Crystal & Case & Theory & Remark & Result \\
\hline
Ga-P bond breaking by HF$_2$⁻(aq) in GaP modeled as a Ga(OH)$_2$(H$_2$O)-PH$_2$ cluster & 3 additional explicit waters, etchant concentration 1 mol/L, via initial coordination of the entering group to the metal & ωB97M-V/C-PCM//B3LYP-D4 & this method missed its lab check; includes the metal's uptake of water; the metal may hold too few waters & reactant-complex free energy at 25 °C, referenced to the free reactants -11.6 kJ/mol; ΔG$_{TS1}$ referenced to the separate reactants (Ga–F bond making and H transfer, T = 25 °C) 14.6 kJ/mol; G$_{rel}$ of the 1st intermediate (intact bond, new metal-bound group other than H2O, T = 25 °C, referenced to separated reactants) -27.5 kJ/mol; relative Gibbs energy of TS2 (hydrogen transfer, 25 °C, separated reactants as zero) 28.9 kJ/mol; free energy of intermediate 2, with the bond unbroken and a new non-aqua ligand on the metal centre, relative to the isolated reactants at 25 °C -13.1 kJ/mol; G(product complex) − G(separated reactants) at 25 °C -56.4 kJ/mol \\
single gas-phase pair of neutral He and Sn atoms & lowest electronic state found, relative to the separated-atom limit & scalar-relativistic r2SCAN & not checked against measurements & interatomic potential at 1.4 Å 4.117 eV; interatomic potential at 1.5 Å 2.750 eV; interatomic potential at 1.6 Å 1.854 eV; interatomic potential at 1.8 Å 0.859 eV; interatomic potential at 2 Å 0.402 eV; interatomic potential at 2.2 Å 0.186 eV \\
the gas-phase reaction SeEt2 + NH3 → SeEt(NH2) + C2H6 & - & ωB97M-V//PBE0-D3(BJ) & not checked against measurements & reaction enthalpy ΔH$_r$ at T = 298 K 38.0 kJ/mol; Gibbs free energy of reaction at 298 K and 1 bar 35 kJ/mol; Gibbs free energy of reaction at 500 K and 1 bar 32 kJ/mol; Gibbs free energy of reaction at 700 K and 1 bar 30 kJ/mol \\
bare Ru(0001) & (benzene)(1,3-cyclohexadiene)ruthenium adsorbed on a full inhibitor layer of acetic acid (bound by AcOH → C2H3O2* + ½ H2; 7.6 per nm²), less one molecule per cell,, 1.57 nm² cell, gas at 10 Pa & transition-state theory on optB88-vdW//r2SCAN+rVV10 & not checked against measurements; with estimated vibrations & log10 of the fractional coverage of physisorbed or chemisorbed intact molecules in equilibrium with the gas at 250 °C, not counting reactions -8.4 \\